First-principles data

GGA-PBEsol predicts that a Mo2 Ta3 W2(010) slab (P-1) (film thickness 17.9 Å) (remark: doubtful: a label or description may not fit the structure that was computed) has a surface energy of 3.5 J/m2.
r²SCAN gives N4 Ti1 V2 Zr1 (R-3m) a formation energy of -1.5 eV/atom.